First-principles data

1. O vacancy with added NH near the interface of amorphous Al$_{2}$O$_{3}$ on amorphous InGaZnO$_{4}$, 1.5 Å into the amorphous InGaZnO4 from interface 1: HISS (remark: one site in one model; a metastable level in HSE06; the passivant doesn't stay bonded at the defect; includes a wider rearrangement of the stack; an unsure charge correction; the same calculation in HSE06 missed its lab check) +4/+3 trap level above the valence band edge of amorphous InGaZnO$_{4}$ 2.31 eV
2. C substituting for O near the a-HfO$_{2}$/a-InGaZnO$_{4}$ interface, 3.1 Å into the amorphous InGaZnO4 from interface 1: r2SCAN (remark: one site in one model; one charge is only metastable; the glass itself may hold the carrier; includes a wider rearrangement of the stack; an unsure charge correction; its depth differs with its charge; the same calculation in HSE06 missed its lab check) +6/+4 trap level above the valence band edge of amorphous InGaZnO$_{4}$ 2.44 eV, +6/+2 trap level above the valence band edge of amorphous InGaZnO$_{4}$ 2.18 eV
3. Si vacancy with added 3 H near the interface of amorphous SiO$_{2}$ on amorphous InGaZnO$_{4}$, 1.8 Å into the amorphous SiO2 from interface 1: HSE06 (remark: one site in one model; includes a wider rearrangement of the stack; an unsure charge correction; this method missed its lab check) +1/-1 trap level above the valence band edge of amorphous InGaZnO$_{4}$ 1.35 eV